At the DFT-PBEsol level, CaAu2Sn7 (I4/mmm) (+0.75% uniaxial strain along [001]) shows a N(E) within ~0.2 eV of EF of 0.488 states/eV per atom, an E(ε) − E(0) of 0.099 meV atom⁻¹ and a uniaxial stress σ (positive in tension) of 0.121 GPa. According to GAM, CuPt4Ni3 (P4/mmm) has a N(E) within ~0.2 eV of EF of 1.337 states/eV per atom, a near-EF spin polarization of -69.50 % and a highest spin moment of any atom of 0.899 Bohr magnetons. At the DFT-HSE06 level, Ni7Pt (P-6m2) (-1.2% equibiaxial strain in (0001)) (remark: doubtful: the cells may be in different spin or electronic states, so their differences needn't come from the stated change) shows a N(E) within ~0.2 eV of EF of 0.306 states/eV per atom, a near-EF spin polarization of -31.53 % and a highest spin moment of any atom of 1.016 Bohr magnetons. At the DFT (LDA) level, Nb2FeTeS5 (Cm) shows a N(E) within ~0.2 eV of EF of 0.515 states/eV per atom and a highest spin moment of any atom of 2.184 Bohr magnetons. At the DFT-r2SCAN level, Hf2Sc3N4 (R-3m) (+0.5% strain applied along the [0001] axis) shows a N(E) within ~0.2 eV of EF of 0.315 states/eV per atom, an E(ε) − E(0) of 0.322 meV atom⁻¹ and a uniaxial stress σ (positive in tension) of 1.494 GPa. At the DFT-PBEsol level, Ni2Co3 (P4/mmm) shows a N(E) within ~0.2 eV of EF of 1.112 states/eV per atom, a near-EF spin polarization of -72.58 %, a Voigt–Reuss–Hill shear modulus of 120.8 GPa, an aggregate Young's modulus Y (VRH) of 310.2 GPa, a single-crystal elastic constant C11 of 443.5 GPa and a single-crystal elastic constant C12 of 95.32 GPa. At the DFT-PBEsol level, Nb5Ta2 (C2/m) shows a N(E) within ~0.2 eV of EF of 1.393 states/eV per atom. At the OFR2 level, Al5Pt2Ir3 (P4/mmm) (-1% equibiaxial strain in (001)) shows a N(E) within ~0.2 eV of EF of 0.244 states/eV per atom, an E(ε) − E(0) of 2.032 meV atom⁻¹ and a mean in-plane stress (negative in compression) of -2.748 GPa.